Ca$_{3}$Li$_{4}$N$_{6}$Si$_{2}$ (P$\bar{1}$) was studied in hybrid DFT (HSE06), where its calculated least direct gap equals 4.14 eV.

Within r2SCAN+rVV10, Rb2AgVSe4 (Fddd) is found to have a calculated least direct gap of 1.38 eV.

Cu$_{2}$Na$_{3}$Te$_{3}$ (C2/m) was studied in hybrid DFT (HSE06), where its calculated least direct gap equals 1.51 eV.

AsLi$_{3}$O$_{4}$ (I$\bar{4}$2m) was studied in hybrid DFT (HSE06), where its calculated least direct gap equals 6.67 eV.

Ba$_{3}$H$_{2}$O$_{10}$Sn$_{3}$ (Pm) was studied in r2SCAN+rVV10, where its calculated least direct gap equals 1.81 eV.

ClMoO$_{5}$PRb (P4/nmm) was studied in DFT (r2SCAN), where its calculated least direct gap equals 1.26 eV.

NaCaMnO4 (Fdd2) was studied in r2SCAN+U, where its calculated least direct gap equals 2.00 eV.

Within r2SCAN+rVV10, B$_{28}$Cl$_{2}$O$_{41}$ (C2) is found to have a calculated least direct gap of 5.68 eV.